First-principles data

PET-MAD-S 1.6 (machine-learned potential) run on zinc silicon nitride (ZnSiN2) (R3m, No. 160), Al_{Si}, 1/7 substitution finished: substitutional energy = -0.59 eV